| compound | system | theory | remark | result |
|---|---|---|---|---|
| (111) surface of iridium with 25% of its fcc hollows occupied by oxygen in a 2×2 superstructure | C atom (bonded to H, 2 C and Ru, and to Ir of the surface) of intact adsorbed RuCp2, adsorbate coverage of 0.98 per nm² | RPBE ΔSCF on r²SCAN+rVV10 geometries | its lab check passed, but had no case like this; partly dissociated, with a bond stretched by over 18% | core-level C 1s binding energy (from the Fermi level, calibrated to one measured line) 285.06 eV |
| pristine (0001) facet of α-phase Al2O3 | C atom (bonded to 3 H and N; C-N 1.45 Å) of intact adsorbed ZrCp(NMe2)3, adsorbate coverage of 0.73 per nm² | r²SCAN ΔSCF on r²SCAN+rVV10 geometries | its lab check passed, but had no case like this; partly dissociated, with a bond stretched by over 18%; at best metastable, as a reacted form is lower | core-level C 1s binding energy (from the vacuum level of the adsorbate-free surface, calibrated to one measured line) 291.01 eV |
| bare amorphous InGaZnO4 substrate | C atom (bonded to H and 2 C; one of 6 alike) of intact adsorbed MgCp2, adsorbate coverage of 0.86 per nm² | r²SCAN ΔSCF on r²SCAN+rVV10 geometries | its lab check passed, but had no case like this; one small patch, and a learned potential made the glass; partly dissociated, with a bond stretched by over 18%; at best metastable, as a reacted form is lower | core-level C 1s binding energy (from the vacuum level of the adsorbate-free surface, calibrated to one measured line) 289.54 eV |
| pristine W(110) | C atom (in C2H5O; bonded to 2 H, O and C) of reacted Si(OEt)4 (split into C6H15O3Si (on W) and C2H5O (on W)), adsorbate coverage of 0.88 per nm² | RPBE ΔSCF on r²SCAN+rVV10 geometries | its lab check passed, but had no case like this; other products may be lower | core-level C 1s binding energy (from the Fermi level, calibrated to one measured line) 286.32 eV |
| bare NiAl (110) substrate | C atom (bonded to 3 H and Al; one of 2 alike) of intact adsorbed AlMe3, adsorbate coverage of 1.08 per nm² | RPBE ΔSCF on r²SCAN+rVV10 geometries | its lab check passed, but had no case like this | core-level C 1s binding energy (from the Fermi level, calibrated to one measured line) 282.85 eV |
| bare AlN (10-10) substrate | C atom (in C3H7O; bonded to H, O and 2 C) of reacted iPrOH (split into C3H7O (on Al) and H (on N)), adsorbate coverage of 1.08 per nm² | HSE06 ΔSCF on r²SCAN+rVV10 geometries | its lab check passed, but had no case like this; other products may be lower | core-level C 1s binding energy (from the vacuum level of the adsorbate-free surface, calibrated to one measured line) 290.91 eV |
| pristine Mo(110) | C atom (bonded to H, N and C, and to 2 Mo of the surface) of intact adsorbed pyridine, adsorbate coverage of 0.89 per nm² | RPBE ΔSCF on r²SCAN+rVV10 geometries | its lab check passed, but had no case like this | core-level C 1s binding energy (from the Fermi level, calibrated to one measured line) 285.13 eV |
| bare CoSi2(111), ending in a Si-Co-Si trilayer | C atom (bonded to 3 H and C; C-C 1.48 Å) of intact adsorbed acetylacetone (enol), coverage 0.91 per nm² | PBEsol ΔSCF on r²SCAN+rVV10 geometries | its lab check passed, but had no case like this | core-level C 1s binding energy (from the Fermi level, calibrated to one measured line) 285.14 eV |
| Ru(0001)-(1×1)-H with H in all fcc hollows | C atom (bonded to 2 H, N and C) of intact adsorbed BuNH2, adsorbate coverage of 0.99 per nm² | PBEsol ΔSCF on r²SCAN+rVV10 geometries | its lab check passed, but had no case like this; the hole is probably overscreened in this small cell | core-level C 1s binding energy (from the Fermi level, calibrated to one measured line) 285.85 eV |
| α-cristobalite SiO2(101) with 4.9 single silanols per nm² | C atom (in C12H14Hf; bonded to H, 2 C and Hf; one of 8 alike) of the adsorbed product of the step O-Hf(MeCp)2(OMe)* + H → O-Hf(MeCp)2* + MeOH (earlier: Hf(MeCp)2Me(OMe) binds at O-H and loses Me as CH4), coverage 0.61 per nm² | HSE06 ΔSCF on r²SCAN+rVV10 geometries | its lab check passed, but had no case like this; the product may have lower forms | core-level C 1s binding energy (from the vacuum level of the adsorbate-free surface, calibrated to one measured line) 289.70 eV |
| amorphous Si3N4 with 4.3 NH2 and 4.3 NH per nm² | C atom (bonded to H, O and C, and to N of the surface) of intact adsorbed butanal, coverage 0.86 per nm² | HSE06 ΔSCF on r²SCAN+rVV10 geometries | its lab check passed, but had no case like this; one small patch, and a learned potential made the glass; the surface is metastable, as it has a lower form; at best metastable, as a reacted form is lower | core-level C 1s binding energy (from the vacuum level of the adsorbate-free surface, calibrated to one measured line) 291.25 eV |
| adsorbate-free Ge(100) with buckled Ge-Ge dimers in a p(2×2) arrangement | C atom (bonded to 3 H and N; one of 2 alike) of intact adsorbed SiMe3(NMe2), adsorbate coverage of 0.78 per nm² | PBEsol ΔSCF on r²SCAN+rVV10 geometries | its lab check passed, but had no case like this | core-level C 1s binding energy (from the vacuum level of the adsorbate-free surface, calibrated to one measured line) 290.56 eV |
| H:Si0.5Ge0.5(100)-(2×1) with both atoms of every dimer singly H-terminated | C atom (in C2H5; bonded to 2 H and C, and to Si of the surface) of reacted C2H4 (turned into C2H5 (with H from the slab, on Si)), adsorbate coverage of 0.82 per nm² | PBEsol ΔSCF on r²SCAN+rVV10 geometries | one random arrangement of the alloy; other products may be lower | core-level C 1s binding energy (from the vacuum level of the adsorbate-free surface, calibrated to one measured line) 288.83 eV |
| TiN(111), with a full layer of O in the places of the next N, and H on one O in three | C atom (bonded to 2 H, C and Ga; one of 3 alike) of intact adsorbed GaEt3, coverage 1.08 per nm² | PBEsol ΔSCF on r²SCAN+rVV10 geometries | its lab check passed, but had no case like this; an idealized termination; the hole is probably overscreened in this small cell | core-level C 1s binding energy (from the Fermi level, calibrated to one measured line) 284.18 eV |
| distorted, bare (100) slab of cubic TaN | C atom (in C6H15NSi; bonded to 3 H and C; one of 4 alike) of reacted SiH3(NiPr2) (split into C6H16NSi (on N and Ta) and H (on Ta)), adsorbate coverage of 0.65 per nm² | r²SCAN ΔSCF on r²SCAN+rVV10 geometries | its lab check passed, but had no case like this; the thin slab distorts; the surface is metastable, as it has a lower form; the slab is probably too thin, so it may be 0.4 eV off; other products may be lower; the hole is probably overscreened in this small cell | core-level C 1s binding energy (from the Fermi level, calibrated to one measured line) 285.81 eV |
| hydroxylated (-111) face of monoclinic-phase HfO2 bearing 2.3 terminal and 2.3 bridging OH groups per square nanometer | C atom (in C2H7N, which has no bond to the surface; bonded to 3 H and N; one of 2 alike) of reacted Hf(NMe2)4 (split into C6H18HfN3 (on Hf and O) and C2H7N (with H from the slab, with no bond to the surface)), adsorbate coverage of 0.76 per nm² | PBEsol ΔSCF on r²SCAN+rVV10 geometries | its lab check passed, but had no case like this; other products may be lower | core-level C 1s binding energy (from the vacuum level of the adsorbate-free surface, calibrated to one measured line) 290.71 eV |
| H–Si(100)(2×1) with one Si–H bond per dimer atom | C atom (in C6H18N3Sn; bonded to 3 H and N; one of 6 alike) of the adsorbed product of the step Si-H* + Sn(NMe2)4 → Si-Sn(NMe2)3* + HNMe2, adsorbate coverage of 0.85 per nm² | PBEsol ΔSCF on r²SCAN+rVV10 geometries | its lab check passed, but had no case like this; the product may have lower forms | core-level C 1s binding energy (from the vacuum level of the adsorbate-free surface, calibrated to one measured line) 289.83 eV |
| bare RuAl (110) substrate | C atom (in C14H17Ru; bonded to H, 2 C and Ru; one of 4 alike) of reacted Ru(EtCp)2 (split into C14H17Ru (on Al and Ru) and H (on Ru)), adsorbate coverage of 1.00 per nm² | RPBE ΔSCF on r²SCAN+rVV10 geometries | its lab check passed, but had no case like this; other products may be lower | core-level C 1s binding energy (from the Fermi level, calibrated to one measured line) 284.10 eV |
| gaseous pivalic acid (tBuCOOH) | C atom (bonded to 4 C), isolated gas-phase molecule | HSE06 ΔSCF on r²SCAN+rVV10 geometries | - | core-level C 1s binding energy (from the vacuum level, calibrated to one measured line) 291.39 eV; core-level C 1s binding-energy shift (relative to C bonded to 4 H in gaseous CH4) 0.55 eV |
| NiSi(010) (clean surface, Pnma indexing, b = shortest axis) | C atom (bonded to F, and to 2 Si and Ni of the surface) of intact adsorbed CF, adsorbate coverage of 0.89 per nm² | RPBE ΔSCF on r²SCAN+rVV10 geometries | its lab check passed, but had no case like this; the thin slab distorts; the surface is metastable, as it has a lower form; a bond of the surface opens | core-level C 1s binding energy (from the Fermi level, calibrated to one measured line) 284.30 eV |
| bare C54-TiSi2(001) | C atom (bonded to 3 F and C) of intact adsorbed CF3COOH, coverage 0.64 per nm² | RPBE ΔSCF on r²SCAN+rVV10 geometries | its lab check passed, but had no case like this; the thin slab distorts; the surface is metastable, as it has a lower form | core-level C 1s binding energy (from the Fermi level, calibrated to one measured line) 292.18 eV |
| hydroxylated monoclinic ZrO2(-111) surface (4.5 bridging OH/nm²) | C atom (bonded to H and 2 O, and to O of the surface) of intact adsorbed HCOOH, adsorbate coverage of 0.75 per nm² | PBEsol ΔSCF on r²SCAN+rVV10 geometries | its lab check passed, but had no case like this; at best metastable, as a reacted form is lower; a bond of the surface opens | core-level C 1s binding energy (from the vacuum level of the adsorbate-free surface, calibrated to one measured line) 293.56 eV |